Rh2GeSb (space group Pmc21) by DFT (r2SCAN) -> shear modulus μ 76 GPa, Young's modulus E 195 GPa